DFT results

At the r2SCAN+rVV10 level, orthorhombic Ca₃NiP₂ (Pnma, no. 62) shows a magnetic moment of 0.00 μB per atom.
According to r2SCAN meta-GGA, the (100) surface of FeNiSi4 (P4/mmm) (no spin) has a surface energy σ of 1.80 J m-2.
At the r2SCAN meta-GGA level, monoclinic Zn₅Te₄Se (C2, no. 5) shows a calculated electronic band gap of 1.69 eV.
According to r2SCAN meta-GGA, Mo6Hg (P4/nmm) has a theoretical density of 11.14 g cm⁻³, an energy relative to the most stable decomposition products of 134 meV atom⁻¹, a cohesive energy of 4.76 eV per atom and a D(E_F) of 0.71 per eV per atom.
At the r2SCAN+U+rVV10 level, triclinic Na₄Fe₅O₁₀ (P1̄, no. 2) (remark: the magnetic order is undecided) shows a magnetic moment of 0.00 μB per atom.
According to r2SCAN+U, the (0001) surface of FeIr(BO3)2 (R-3) (on: cation) has an adsorption energy E_ads of NH₃ on a surface metal or metalloid cation of -1.13 eV.
According to r2SCAN+rVV10, cubic Pr₃NiCl₃ (I4₁32, no. 214) has a ΔE_f of -1.69 eV per atom.
According to r2SCAN+rVV10, triclinic GaAlAs₂O₈ (P1̄, no. 2) has an average electron effective mass of 0.37 m_e.